First-principles data

At the r2SCAN level, Se substituting for Te in La2BiTe (space group R-3m) (1 in 7) shows a substitution energy of -0.56 eV.
At the r2SCAN level, a Ga_{Cd} center (site 2 of 4) in Cd₄GeSe₆ (space group Cc, monoclinic) (substitution level 1/16) shows a substitution energy of 1.14 eV.
According to PBEsol, a Sb_{As} center in BaPtAs₂O₈ (space group P3̄, trigonal) (substitution level 1/6) has a substitution energy of 0.59 eV.
At the r2SCAN level, Pb substituting for Si (next to 4 C) in Sn2Si3C2Ge3 (space group I-4m2) (1 in 15) shows a substitution energy of 0.14 eV.